crystal & space group & system & functional & remark & result \\
\hline
the reaction cyclo[C(CH3)(SiI)CHCHCHCH]* → cyclo[C(CH3)(Si)CHCHCHCH]* + I* on Si-terminated PtSi(011) (axes b < a < c) & - & - & RPBE//rev-vdW-DF2 & the saddle has no imaginary mode on a rigid slab & activation barrier from the adsorbed reactant 0.00 eV \\
Si2H6 adsorbed on the (010) surface of NiSi with mixed Ni/Si termination (lattice parameters b < a < c) & - & - & detailed balance with unit sticking on r2SCAN+rVV10//rev-vdW-DF2 & the same calculation in rev-vdW-DF2 missed its lab check on binding energies & log10 of the desorption rate constant in s⁻¹ (200 °C) 4.8; log10 of the desorption rate constant in s⁻¹ (300 °C) 6.8; log10 of the desorption rate constant in s⁻¹ (400 °C) 8.2 \\
a shorted capacitor of polar (Pca21) Hf0.5Zr0.5O2 (001) between W(110) electrodes & - & 8 cation planes thick, ordered alloy, at +2% biaxial strain, bcc W strained to fit the film, abrupt single-domain model, polarization counted from cubic fluorite & RPBE on r2SCAN+rVV10 geometries & not checked against measurements & out-of-plane electric field in the film (negative if it opposes the polarization) 1.9 MV/cm \\
ion-pair process e⁻ + SnCl3(OSiH3)(g) → SnCl3⁻(g) + SiH3O⁺(g, rearranged) + e⁻ & - & - & r2SCAN-D4//ωB97X-D3(BJ) & not checked against measurements & thermochemical threshold energy at 0 K 5.96 eV \\
(100) surface of antipolar orthorhombic (Pbca) HfO2 & - & long axis a, with water at a chemical potential of -1.0 eV from a free molecule's energy at 0 K, lowest termination found & r2SCAN+rVV10 & this method missed its lab check & surface energy 1.13 J/m² \\
gas-phase addition reaction of MoO2Cl2 with Si2H6 giving MoO(SiH3O)(SiH3)Cl2 & - & - & CCSD(T)//ωB97X-D3(BJ) & not checked against measurements; its basis overbinds saddles with such heavy atoms, so the barrier is probably too low & activation enthalpy at 298 K (from separated reactants, singlet path) 131.0 kJ/mol \\
free-standing (100) slab of antipolar orthorhombic (Pbca) ZrO2 with 6 cation layers & - & Miller indices referred to a 10.1 × 5.3 × 5.1 Å cell, NH substituted for O, 2 per 27 Å² surface cell on each side & PBEsol on r2SCAN+rVV10 geometries & not checked against measurements & surface energy (mean of both faces, relative to the crystal and free NH3 and H2O at 0 K) 2.7 J/m²; energy relative to the bulk monoclinic (P21/c) phase and free NH3 and H2O at 0 K 788.3 meV per cation; energy of the crystal that it was cut from relative to the bulk monoclinic (P21/c) phase 41.0 meV per cation; energy change from the bare film (per O replaced by NH, taking up NH3 and giving off H2O, negative if favorable) 0.800 eV \\
InGaZnO4 (amorphous, quench rate = 270 K/ps) & - & In atom (bonded to 6 O; 2.61 Å from the defect) at interstitial H (charge +1; as a hydroxyl; nearest metals Zn at 2.5 Å, Ga at 2.6 Å, In at 2.6 Å, Zn at 2.9 Å and In at 3.1 Å) & LAK on r2SCAN geometries & such values missed their lab check, which had only other elements; a learned potential made the glass & quadrupole coupling C_Q of ¹¹⁵In -150 MHz \\
clean (110) surface of molybdenum & - & MoO2Cl2 adsorbed on a full inhibitor layer of 1,2,4-triazole (bound by triazole → C2H3N3*; 2.6 per nm²), less one molecule per cell,, slab cell with a surface area of 1.54 nm² & r2SCAN+rVV10 & - & shortest distance from the molecule's O to the surface's Mo 2.05 Å; shortest distance from the molecule's Mo to the surface's Mo 2.35 Å; height of the precursor's Mo above the undisturbed layer's top heavy atom -0.3 Å; net Bader charge of the adsorbed molecule -2.47 e \\
Ru(0001) slab with an ordered (2×2) overlayer of O adatoms in threefold hcp positions (¼ monolayer) & - & C atom (bonded to 3 H and C; 2.4 Å above the adsorbate-free surface's top heavy atom) of intact adsorbed C2H6, at a coverage of 0.99/nm² & RPBE ΔSCF on r2SCAN+rVV10 geometries & not checked against measurements & core-level C 1s binding-energy shift (relative to C bonded to 3 H and C in gaseous C2H6, after adding the adsorbate-free surface's work function) -1.24 eV \\
AlRe2 & I4/mmm & vacancies created by randomly removing Al atoms, c = 6.2/100 per lattice site, or 19% relative to Al sites only & GGA-PBEsol & a cell changed shape, which a film might not allow & typical distance from Al to the nearest Al 2.97 Å; typical distance from Al to the nearest Re 2.62 Å; typical distance from Re to the nearest Re 2.57 Å \\
[Zn(SO4)(OH)(H2O)4]- (solvent: water) & - & octahedral, singlet, ligand bound by 1 sulfuryl O; ligand, in any protonation state: sulfate & ωB97M-V/SMD//B3LYP-D4 with no outer waters & - & HOMO energy -9.774 eV; LUMO energy (may be a diffuse state) 0.598 eV; continuum solvation energy -391.6 kJ/mol; dipole moment (about the center of mass) 10.92 D \\